According to ωB97X-D3(BJ), gaseous Ti(NCO)(NMe2)3⁺ (doublet, cation of: tris(dimethylamido)(isocyanato)titanium) has a shortest Ti-N distance (center to ligand) of 1.835 Å, a longest Ti-N distance (center to ligand) of 2.086 Å, a smallest N-Ti-N angle of 100 degrees and a largest N-Ti-N angle of 116 degrees.